Crystal	Symmetry	Functional	Heat of formation [eV atom⁻¹]
Co<sub>2</sub>Se<sub>2</sub>ICl	Pmm2	r2SCAN+rVV10	-0.41